DFT results

[r2SCAN meta-GGA] Nb12ZnIn3 (Pmmm, orthorhombic): spectral width of the hyperbolic regime = 0.00 eV, mean imaginary dielectric constant ε₂ due to interband transitions at wavelengths of 800 to 2500 nm = 48
[r2SCAN meta-GGA] La2Mg4PtAu (Amm2): elastic shear modulus = 28.1 GPa, Young's modulus E = 72.8 GPa, Poisson's ratio = 0.30, ρ_calc = 6.61 g/cc, bulk modulus −V(∂P/∂V) = 59.1 GPa, universal anisotropic index = 0.87
[r2SCAN meta-GGA] SrRhZn4 (Pmma): average Bader charge of Sr = 1.33 e, average Bader charge of Rh = -1.01 e, average Bader charge of Zn = -0.08 e
[r2SCAN+rVV10] C2H6Cl4STe (P2_1/c, monoclinic): effective mass of electrons along the crystallographic c axis = 0.49 mₑ, effective electron mass in the b direction = 1.2 mₑ, electron effective mass perpendicular to the bc plane = 7.5 mₑ
[r2SCAN meta-GGA] MgHfAuZn (F-43m, cubic): V/N = 17.8 Å3/atom
[r2SCAN+U] YAgNiF6 (P-31c, trigonal): elastic shear modulus = 14.1 GPa, Young's modulus E = 38.5 GPa, Poisson's ratio = 0.37, ρ_calc = 4.58 g/cc, bulk modulus −V(∂P/∂V) = 37.7 GPa, universal anisotropic index = 1.6
[r2SCAN meta-GGA] Cs2NiPu3O12 (R-3m, rhombohedral): nearest-neighbour bond length d(Pu–O) = 1.86 Å, nearest-neighbour bond length d(Ni–O) = 2.00 Å, nearest-neighbour bond length d(Cs–O) = 3.22 Å
[r2SCAN+rVV10] La3P2S (Immm): ratio of absorption cross-section to particle volume for a small sphere suspended in water at wavelengths of 400 to 700 nm = 9.2 μm²/μm³, ratio of absorption cross-section to particle volume for a small sphere suspended in water at wavelengths of 700 to 1350 nm = 16 μm²/μm³
[r2SCAN meta-GGA] PbCrO4 (P21/c): E_f = -1.76 eV atom⁻¹; vs experiment: formation enthalpy = -930.9 kJ/mol (298.15 K)
[r2SCAN meta-GGA] PdPt4Zn5 (P4/mmm, tetragonal): Pd 4d electron count per atom (filled states) = 9.6, centroid of the occupied Pd 4d PDOS (E_F = 0) = -3.18 eV, Pt 5d electron count per atom (filled states) = 9.3, centroid of the occupied Pt 5d PDOS (E_F = 0) = -3.43 eV, Zn 3d electron count per atom (filled states) = 10, centroid of the occupied Zn 3d PDOS (E_F = 0) = -7.43 eV
[HSE06 hybrid DFT] LiBaPu2Br8 (P2/m): calculated energy gap = 0.17 eV
[r2SCAN meta-GGA] NaVCl2F4 (C2/m): V 3d electron count per atom (filled states) = 2.8, DOS-weighted average of E − E_VBM over occupied V 3d states = -4.12 eV, Cl 3p electron count per atom (filled states) = 5.3, DOS-weighted average of E − E_VBM over occupied Cl 3p states = -0.76 eV, F 2p electron count per atom (filled states) = 5.5, DOS-weighted average of E − E_VBM over occupied F 2p states = -3.35 eV